First-principles data

| formula | space group | theory | result |
|---|---|---|---|
| CrSnF₄ (chromium tin fluoride) | C2/c | r2SCAN+U shifted to the HSE06 gap | refractive index n (λ → ∞) 1.76; electronic contribution to the dielectric constant 3.08; RI at 589 nm 1.80; Δn (long-wavelength limit) 0.016; Δn at 589 nm 0.027; Abbe number V_d 24 |
| Li₂MnIrO₆ (lithium manganese iridium oxide) | C2 | r2SCAN+U | number of electrons in occupied 3d states per Mn atom 4.8; centre of gravity of the occupied Mn 3d states with respect to the top of the valence band -4.37 eV; number of electrons in occupied 5d states per Ir atom 6.1; centre of gravity of the occupied Ir 5d states with respect to the top of the valence band -5.03 eV; number of electrons in occupied 2p states per O atom 4.9; centre of gravity of the occupied O 2p states with respect to the top of the valence band -3.36 eV |